{"formula": "monoclinic HfO2", "sg": "P21/c", "case": "N on O's site next to Ti on Hf's site, charge 0, spin 1/2, on the O site with 3 Hf at a mean 2.08 Å, about C1 symmetry, nucleus: O with 3 Hf at 2.04 to 2.14 Å, 2.8 Å from the atom with the most spin", "xc": "PBEsol on HSE06 geometries", "remark": "this charge is never the stable one", "isotropic hyperfine parameter a for ¹⁷O [MHz]": -4.84, "¹⁷O dipolar hyperfine coupling T (A∥ = a_iso + 2T) [MHz]": -5.52, "¹⁷O NQCC [MHz]": -0.48, "Voronoi atomic spin population ρ [electrons]": 0.035}